DFT results

crystal, system, functional, pre-recoil O–Hf bond distance between the kicked species and the surface [Å], O-H bond length within the group (before the kick) [Å], total QTAIM charge of the group prior to recoil [e], Bader charge on the kicked O atom before the kick [e], mean Bader charge on the bonded Hf neighbors before the kick [e]
"hydroxylated monoclinic HfO2(-111), with 2.3 terminal OH and 2.3 bridging OH per nm²", "recoil ejection of OH from the surface, kick along the outward normal to the group OH as a whole, which has 1 O-Hf bond to the surface and whose O lies 0.57 Å below the highest atom, 1.31 nm² cell at 0 K", DFT-r2SCAN, 2.03, 0.96, -0.67, -1.29, 2.63